Q: What does r2SCAN meta-GGA give for the nearest metal to an H on metal at an O vacancy holding one H (charge +1) in indium gallium oxide (amorphous, 3 In per 1 Ga) (remark: such values missed their lab check, which had only other elements; a learned potential made the glass; some sites include a lasting rearrangement of the glass)?
A: The average absolute ¹¹⁵In quadrupole coupling constant C_Q over 14 sites occupied by In is 206 MHz, the lower end of the range of ¹¹⁵In C_Q magnitudes at 14 indium sites is 87 MHz, the max. absolute ¹¹⁵In QCC (C_Q, 14 In sites) is 512 MHz, the 1σ scatter of absolute ¹¹⁵In C_Q values over 14 sites occupied by In is 109 MHz, the average of abs(C_Q) for indium-115 over the 3 sites where it is bound to 4 O and 1 H is 222 MHz and the average of abs(C_Q) for indium-115 over the 10 sites where it is bound to 5 O and 1 H is 210 MHz.

Q: What does r2SCAN meta-GGA give for a metal with a share of the trapped electrons at an O vacancy holding one H (charge -1; with two electrons trapped on metals) in indium zinc oxide (amorphous, 5 In per 1 Zn) (remark: such values missed their lab check, which had only other elements; a learned potential made the glass; most sites may ionize in a larger cell; some sites aren't minima in HSE06; most sites are probably less stable than at charge +1)?
A: The average absolute ¹¹⁵In quadrupole coupling constant C_Q over 21 sites occupied by In is 243 MHz, the lower end of the range of ¹¹⁵In C_Q magnitudes at 21 indium sites is 156 MHz, the max. absolute ¹¹⁵In QCC (C_Q, 21 In sites) is 416 MHz, the 1σ scatter of absolute ¹¹⁵In C_Q values over 21 sites occupied by In is 68 MHz, the average absolute ¹¹⁵In quadrupole coupling constant C_Q for the 5 sites where In is bonded to 3 O is 289 MHz and the average absolute ¹¹⁵In quadrupole coupling constant C_Q for the 12 sites where In is bonded to 4 O is 215 MHz.